Calculated properties

Al5 As2 Ga1 P4 (Cm, monoclinic), carbon substitutional on phosphorus (site 1 of 4), dopant: C, 8.33% by mBJ => calculated widest DOS gap near the Fermi level E_F 2.146 eV, calculated gap between the highest occupied and lowest unoccupied levels 0.000 eV
Se2 Te1, tantalum substitutional on tellurium in a sheet, substitution level 1/16 by PBEsol => calculated widest DOS gap near the Fermi level E_F 0.475 eV, calculated gap between the highest occupied and lowest unoccupied levels 0.000 eV
monoclinic lithium barium orthophosphate, silicon substitutional on phosphorus, substitution level 1/6 by DD-RSH-CAM (remark: doubtful) => calculated widest DOS gap near the Fermi level E_F 5.252 eV
Mg2Cd3SSe4 (Imm2), Cl substituting for Se (next to 1 Cd and 3 Mg), 1 in 12 by HSE06 => calculated widest DOS gap near the Fermi level E_F 1.993 eV, calculated gap between the highest occupied and lowest unoccupied levels 0.000 eV
As1 Bi3 S6 (Cmc21, orthorhombic), tellurium substitutional on sulfur (next to 1 As and 3 Bi), substitution level 1/24 by r²SCAN0 => calculated widest DOS gap near the Fermi level E_F 2.686 eV, calculated gap between the highest occupied and lowest unoccupied levels 2.686 eV
germanium(II) sulfide, nitrogen substitutional on sulfur in a sheet, dopant: N, 11.1% by HSE06 (remark: doubtful: a missing or small moment may come from starting with too little spin, or none) => calculated widest DOS gap near the Fermi level E_F 2.361 eV, calculated gap between the highest occupied and lowest unoccupied levels 0.000 eV
α-bismuth iron oxide by r2SCAN => calculated widest DOS gap near the Fermi level E_F 1.930 eV, calculated gap between the highest occupied and lowest unoccupied levels 1.930 eV
Ge1 I6 Mn2, 2D sheet by PBEsol => calculated widest DOS gap near the Fermi level E_F 1.445 eV, calculated gap between the highest occupied and lowest unoccupied levels 1.445 eV